First-principles data

a 4-atom Fe cluster on α-cristobalite SiO2(101) with 4.9 F per nm², unreacted with the surface by r2SCAN+rVV10 (remark: this method missed its lab check; rests on an intact structure that is metastable against reacting with the surface) => energy difference between heaped or upright and flat-lying structures (former minus latter) -1.06 eV